DFT results

DFT (r2SCAN) predicts that Zr2Pd2CuAgIn2 (P-4m2) has a plasma frequency of 3.68 eV, a rms Fermi velocity of 5.09 ×10⁵ m/s, a resistivity times mean free path of 19.2 ×10⁻¹⁶ Ω m², a lowest plasma frequency of 3.53 eV, a highest plasma frequency of 3.75 eV and a resistivity times mean free path along best axis of 18.4 ×10⁻¹⁶ Ω m². DFT (r2SCAN) predicts that the Y-Mg-Rh-Al compound Y3Mg3RhAl2 (P-62m, #189) has a resistivity times mean free path along worst axis of 19.6 ×10⁻¹⁶ Ω m². DFT (r2SCAN) predicts that BNi6Si2 (P-62m, #189) has an absorption of a small sphere in water (400 to 700 nm) of 15 μm²/μm³ and an absorption of a small sphere in water (700 to 1350 nm) of 6.3 μm²/μm³. DFT (r2SCAN) gives double perovskite La2NaO6Os a bulk over shear modulus of 2.12, a longitudinal sound speed of 5.10 km/s, a transverse sound speed of 2.75 km/s, a mean sound speed of 3.07 km/s, a Debye temperature of 384 K and a minimum lattice thermal conductivity of 1.0 W/(m K). DFT (r2SCAN) predicts that the V-Ir-Pd compound V2IrPd5 (Amm2, #38) has a states at the Fermi level of 0.72 per eV per atom. DFT (r2SCAN) predicts that the Sc-Ni-Ga compound Sc2NiGa8 (P4/mmm, #123) has an interband ε2 (3 eV) of 17 and an interband ε2 (5 eV) of 8.2. DFT (r2SCAN) predicts that the barium strontium tin oxide Ba4SrSn5O15 (P4/mmm, #123) has a formation energy of -2.46 eV/atom. r²SCAN+rVV10 predicts that Tl2BiAuCl6 (P1) has an electrons per atom (filled shells, Tl 6s) of 2.0, a band centre from the valence band top (filled shells, Tl 6s) of -3.63 eV, an electrons per atom (filled shells, Tl 6p) of 0.8, an electrons per atom (filled shells, Bi 6s) of 2.0, a band centre from the valence band top (filled shells, Bi 6s) of -9.33 eV and an electrons per atom (filled shells, Bi 6p) of 1.8. r²SCAN+SOC predicts that Ba4C3Cs3F5O9 (P63mc, #186) has a valence spin splitting of 0.00 meV and a conduction spin splitting of 0.00 meV. r²SCAN+rVV10 gives the rubidium praseodymium mercury selenide RbPrHgSe3 (Cmcm, #63) (remark: 4f levels left out) an energy above hull of 1 meV/atom, a density of 5.97 g/cm³ and a formation energy with spin-orbit coupling of -1.427 eV/atom. DFT (r2SCAN) predicts that the Zr-Co-Pt compound Zr6CoPt2 (Amm2, #38) has a permittivity at 633 nm (ε1) of -1.5 and a permittivity at 633 nm (ε2) of 22. DFT (r2SCAN) predicts that the calcium lanthanum iridium silicide CaLaIr4Si4 (P4/mmm, #123) has a states at Fermi level with spin-orbit coupling of 0.32 per eV per atom and a cohesive energy with spin-orbit coupling of 6.06 eV/atom.